Computed values

LaAuSe<sub>2</sub> (space group Pnnm) / r²SCAN (remark: without LO-TO splitting) / highest optical phonon frequency at Γ 227 cm⁻¹
Zn<sub>5</sub>S<sub>2</sub>Se<sub>2</sub>Te (space group I-4m2) / PBEsol (remark: doubtful) / ε(0) 10.3
Hg2STe (space group P-4m2), +1% biaxial strain in the (001) plane / HSE06 / mean atomic volume 30.8 A^3/atom
MgSc<sub>2</sub>GeN<sub>4</sub> (space group I-42m) / r²SCAN+D3(BJ) / heat of formation -1.27 eV/atom
orthorhombic Ta-Nb-W-Ru compound Ta2NbWRu2 (space group No. 65) / PET-OMAD-S (machine-learned potential) / G<sub>Hill</sub> 95.71 GPa / E<sub>VRH</sub> 254.0 GPa / isotropic Poisson ratio (VRH) 0.327 / longitudinal sound speed in the polycrystalline material 5.031 km s⁻¹ / shear sound speed (polycrystalline) 2.551 km s⁻¹ / Debye temperature from elastic wave velocities 339.1 K
Pd<sub>4</sub>SnBi (space group F-43m), using the Ag<sub>4</sub>SnBi cell parameters / r²SCAN / lowest zone-center optical phonon frequency (negative if imaginary) -79.06 cm⁻¹
ordered Sr<sub>0.5</sub>Ca<sub>0.5</sub>Cd (space group Fm-3m) / PBEsol / elastic constant C<sub>44</sub> 25.02 GPa / direction-averaged ω<sub>p</sub> 5.096 eV / ρ<sub>0λ</sub> averaged over transport directions 12.98 10⁻¹⁶ Ω m² / isotropic Poisson ratio (VRH) 0.266 / longitudinal sound speed in the polycrystalline material 3.310 km s⁻¹ / shear sound speed (polycrystalline) 1.870 km s⁻¹
cinnabar (HgS) (space group P3221), +3% biaxial strain in the (0001) plane, other dimensions held / HSE06+D3(BJ) / theoretical direct gap E<sub>g</sub>,dir 2.443 eV / strain energy per atom 5.371 meV/atom / mean biaxial stress (tension positive) 1.248 GPa; vs experimental value: unstrained HgS (α (cinnabar, hexagonal), P3121): band gap 2.0 eV
InHOSe (space group P2<sub>1</sub>/m) / HSE06 / theoretical band gap 1.79 eV
HgZn<sub>3</sub>S<sub>2</sub>Se<sub>2</sub> (space group P3m1) / M11-L / theoretical band gap 1.26 eV
Hf<sub>2</sub>OS (space group P6<sub>3</sub>/mmc) / PBEsol / elastic constant C<sub>33</sub> 275.7 GPa / elastic constant C<sub>44</sub> 117.8 GPa / isotropic Poisson ratio (VRH) 0.289 / longitudinal sound speed in the polycrystalline material 5.070 km s⁻¹ / shear sound speed (polycrystalline) 2.763 km s⁻¹ / Debye temperature from elastic wave velocities 381.9 K
In<sub>4</sub>N<sub>3</sub>P (space group Cm) / SCAN / theoretical band gap 0.00 eV
Ge<sub>3</sub>Si<sub>11</sub> (space group R3m) / PET-OMAD-S (machine-learned potential) / heat of formation 0.01 eV/atom
Ba<sub>10</sub>SrLa (space group I4/mmm) / r²SCAN / mean atomic volume 60.9 A^3/atom
ZrTa3C4 (space group I4/mmm) / SevenNet-l3i5 (machine-learned potential) / G<sub>Hill</sub> 160.4 GPa / E<sub>VRH</sub> 408.1 GPa / elastic constant C<sub>11</sub> 603.9 GPa / elastic constant C<sub>12</sub> 144.5 GPa / elastic constant C<sub>13</sub> 139.7 GPa / elastic constant C<sub>33</sub> 631.1 GPa
Ba<sub>2</sub>CuZn (space group R3m), 1.5 GPa / MS-PBEl / mean atomic volume 35.2 A^3/atom